Si2CN4 [Aea2], Cd at the C position (Cd_C), at chemical potentials of -0.08 eV (Cd) and 0 eV (C) with respect to the elemental reference phases by r²SCAN with HSE06 band edges (remark: the host itself is unstable; the chemical potentials are unsure; not converged with the cell's size; not checked against measurements) => charge-state +2 formation energy (EF at the VB maximum) 0.93 eV, charge-state +1 formation energy (EF at the VB maximum) 2.52 eV, charge-state 0 formation energy (EF at the VB maximum) 3.77 eV, charge-state -1 formation energy (EF at the VB maximum) 7.82 eV, charge-state -2 formation energy (EF at the VB maximum) 10.59 eV, formation energy with the Fermi level at midgap 3.77 eV
gamma-InSe [R3m], interstitial As, in the growth that favours it most, with chemical potentials relative to the elements of -0.14 eV for As by r²SCAN+rVV10 with HSE06 band edges (remark: a lower state may be missing; not checked against measurements) => charge-state +2 formation energy (EF at the VB maximum) 2.29 eV
ferroelectric LiTaO3 [R3c], Ni on Ta's site, with the pure elements as reservoirs by hybrid DFT (HSE06) (remark: a hybrid suits this metal reservoir poorly; not checked against measurements) => charge-state -2 formation energy (EF at the VB maximum) 14.26 eV, charge-state -3 formation energy (EF at the VB maximum) 16.17 eV
ordered inverse spinel Zn2SnO4 [P4_122], interstitial H atom (H_i), growth conditions chosen to minimise the dopant's formation energy, H chemical potential -0.71 eV referenced to the element by r²SCAN with HSE06 band edges (remark: a lower state may be missing; not checked against measurements) => charge-state +1 formation energy (EF at the VB maximum) -1.74 eV, formation energy with the Fermi level at midgap -0.10 eV
rhombohedral Bi2Se3, Ni at the Bi position (Ni_Bi), dopant-favourable growth limit, (Δμ_Ni, Δμ_Bi) = (-0.5, -0.67) eV with respect to the elements by r²SCAN+rVV10 with HSE06 band edges (remark: not checked against measurements) => charge-state -1 formation energy (EF at the VB maximum) 1.38 eV, charge-state -3 formation energy (EF at the VB maximum) 3.75 eV, formation energy with the Fermi level at midgap 0.98 eV
ordered Ga0.25Al0.75P [P-43m, No. 215], bismuth substituting for aluminum, an ordered alloy, in the growth that favours it most, with chemical potentials relative to the elements of 0 eV for Bi and -1.49 eV for Al by r²SCAN with HSE06 band edges (remark: the defect may not keep this charge in a larger cell; not checked against measurements) => charge-state -1 formation energy (EF at the VB maximum) 4.56 eV
zinc-blende GaP [F-43m], Pd at the Ga position (Pd_Ga), dopant-favourable growth limit, (Δμ_Pd, Δμ_Ga) = (-0.68, -0.64) eV with respect to the elements by r²SCAN with HSE06 band edges (remark: not checked against measurements) => charge-state 0 formation energy (EF at the VB maximum) 2.21 eV, charge-state -1 formation energy (EF at the VB maximum) 3.00 eV, charge-state -2 formation energy (EF at the VB maximum) 4.53 eV, charge-state -3 formation energy (EF at the VB maximum) 6.66 eV, formation energy with the Fermi level at midgap 1.87 eV
ordered Mg0.5Zn0.5O [Pmc2_1], interstitial Ar atom (Ar_i), ordered alloy, under the most favorable growth conditions for the defect, Δμ_Ar = 0 eV relative to the elemental phase by r²SCAN with HSE06 band edges (remark: a lower state may be missing; not checked against measurements) => charge-state 0 formation energy (EF at the VB maximum) 5.15 eV, formation energy with the Fermi level at midgap 5.15 eV